## zinc-blende CuCl [F-43m]
r2SCAN meta-GGA results
r2SCAN electronic dielectric constant: 4.50
lab value: electronic permittivity 3.57 (square of refractive index)

## Tl4CdI6 [P4/mnc]
r2SCAN meta-GGA results
r2SCAN electronic dielectric constant: 6.11

## PdCs2I6 [Fm-3m]
r2SCAN meta-GGA results
r2SCAN electronic dielectric constant: 6.48

## KInAt4 [I-42m]
r2SCAN meta-GGA results
r2SCAN electronic dielectric constant: 3.85

## BeBaSiO4 [Cm]
r2SCAN meta-GGA results
r2SCAN electronic dielectric constant: 2.82

## CdNaRbO2 [I-4m2]
r2SCAN meta-GGA results
r2SCAN electronic dielectric constant: 3.67

## CsAsF6 [R-3m]
r2SCAN meta-GGA results
r2SCAN electronic dielectric constant: 2.02

## HfZnN2 [P3m1]
r2SCAN meta-GGA results
r2SCAN electronic dielectric constant: 7.45

## Li2SiO3 [C2221]
r2SCAN meta-GGA results
r2SCAN electronic dielectric constant: 2.59

## TeS2 [C2]
r2SCAN meta-GGA results
r2SCAN electronic dielectric constant: 8.96

## LuOF [R-3m]
r2SCAN meta-GGA results
r2SCAN electronic dielectric constant: 3.31

## BN [Imm2]
r2SCAN meta-GGA results
r2SCAN electronic dielectric constant: 2.48
lab value: BN (zincblende, F-43m): electronic permittivity 4.5